Calculated properties

Au1 In3 O6 in P-1 by r2SCAN+D3(BJ) (remark: doubtful: it includes the strain energy of another functional's geometry) -> E_form -1.44 eV per atom
Ca1 S2 Y1 in R-3m by hybrid DFT (HSE06) (remark: doubtful: it includes the strain energy of another functional's geometry) -> E_form -2.24 eV per atom
Ba3Sr in Cmmm by DFT (PBEsol) -> E_form 0.00 eV per atom
Al2Ga3BP6 in Pmm2 by DFT (r2SCAN) -> E_form -0.47 eV per atom
B2 Co1 Ni1 in Amm2 by RPA@PBEsol (remark: doubtful: it includes the strain energy of another functional's geometry) -> E_form -0.21 eV per atom
Au2AgGa in P4/mmm by DFT (r2SCAN) -> E_form -0.07 eV per atom
CaZn2Sn in Fm-3m by hybrid DFT (HSE06) -> E_form -0.18 eV per atom
Al1 C1 Ta2 in R-3m by hybrid DFT (HSE06) -> E_form -0.53 eV per atom
As4 Ca1 Sr7 in C2/m by DFT (PBEsol) -> E_form -0.90 eV per atom
As2 Nb1 Ni1 Sr1 in I-4m2 by DFT (PBEsol) -> E_form -0.69 eV per atom
Cu1 Lu1 S1 Se1 in P3m1 by hybrid DFT (HSE06) (remark: doubtful: it includes the strain energy of another functional's geometry) -> E_form -1.48 eV per atom
Mg1 Pb4 S5 in R-3m by DFT (r2SCAN) -> E_form -0.85 eV per atom
Au2 Ga1 Ti1 in Fm-3m by DFT (r2SCAN) -> E_form -0.33 eV per atom
Nb2HfC3 in Immm by DFT-LDA (remark: doubtful: it includes the strain energy of another functional's geometry) -> E_form -0.78 eV per atom
Mg1 Rh5 in Cmmm by DFT (r2SCAN) -> E_form -0.12 eV per atom
Ba1 Nb2 O6 in C2/m by DFT-LDA (remark: doubtful: it includes the strain energy of another functional's geometry) -> E_form -3.21 eV per atom